monoclinic CaY2F8 (C2/m); r²SCAN+D3(BJ); low-frequency dielectric constant: 7.8
tetragonal InTlBi2 (I-42d); HSEsol; cell volume per atom: 38.1 Å^3/atom
trigonal GaAl2AsBi2 (P3m1); PET-OMat-S (machine-learned potential); second-order elastic constant C44: 20.55 GPa; ν_H: 0.265; polycrystalline longitudinal elastic wave velocity v_l: 3.612 km/s; polycrystalline shear wave velocity: 2.042 km/s; Θ_D (elastic): 217.2 K
tetragonal Be2Cd3Te5 (I-4m2); PET-OMat-S (machine-learned potential) (remark: without LO-TO splitting); ω_max(Γ): 436 cm-1
tetragonal CaY2Pt3 (P4/mmm); MACE-MPA-0 (machine-learned potential) (remark: without LO-TO splitting); ω_max(Γ): 203 cm-1
Co2PtNi (I4/mmm), -2% biaxial strain in the (100) plane; DFT (r2SCAN); c: 7.314 Å; density: 12.90 g/cm³; mean nearest-neighbour distance: 2.533 Å; d_min(Ni–first shell): 2.528 Å; longest center-to-vertex distance in the Ni coordination polyhedron: 2.616 Å; lattice strain perpendicular to the (100) planes: 3.418 %
SrSiAs2 (I-42d); PET-OMat-S (machine-learned potential); frequency of the lowest Γ-point optical mode (negative values denote imaginary frequencies): 58.33 cm-1
Zr5NbN6 (P-6m2); SevenNet-l3i5 (machine-learned potential) (remark: without LO-TO splitting); ω_max(Γ): 747 cm-1
orthorhombic cobalt diselenide; DFT-LDA; DOS within ~0.2 eV of E_F: 0.822 states/eV per atom
tetragonal ZrAgGa2 (P4/mmm), at 1.5 GPa; r²SCAN+SOC; cell volume per atom: 17.3 Å^3/atom
rhombohedral In5As4Sb (R3m), at 1.5 GPa; hybrid DFT (HSE06); theoretical electronic band gap: 0.00 eV
tetragonal Ca4Cl3FAt4 (I-42m); r²SCAN+D3(BJ)-ATM; ε_∞ (isotropic average): 4.152; n_avg (long-wavelength limit, mean over directions): 2.038; n_e − n_o: -0.080